Calculations on the (101) surface of strontium bismuth fluoride (Sr₂BiF₂) (space group I4/mmm) (film thickness 7.8 Å) with r2SCAN+SOC yield a theoretical bandgap energy of 0.00 eV.
Calculations on a sheet of Pb8S4Te3Se with LDA yield a theoretical bandgap energy of 1.16 eV.
Calculations on the (11-20) surface of CsHSe (space group R3m) (8.4 Å film) with HSE yield a theoretical bandgap energy of 3.51 eV.
Calculations on the intermetallic MgRhCuSn(110) surface (space group F-43m) (film thickness 4.4 Å) with BEEF-vdW yield a theoretical bandgap energy of 0.00 eV.
With HSE, we obtain for strontium lutetium oxide (Sr₃Lu₄O₉) (space group R32) a theoretical bandgap energy of 4.75 eV.
Calculations on the (10-10) surface of Mg2RhSi (space group P63/mmc) (10.8 Å film) with HSE03 yield a theoretical bandgap energy of 0.00 eV.
With HSEsol, we obtain for the orthorhombic vanadium pentoxide(100) surface (space group Pmmn) (film thickness 7.1 Å) a theoretical bandgap energy of 3.46 eV. Experiment gives bulk V2O5 (Pmmn) a band gap of 2.4 eV.
Calculations on the (10-10) surface of chromium palladium phosphide (CrPdP) (space group P-62m) (film thickness 5.5 Å) with HISS yield a theoretical bandgap energy of 0.00 eV.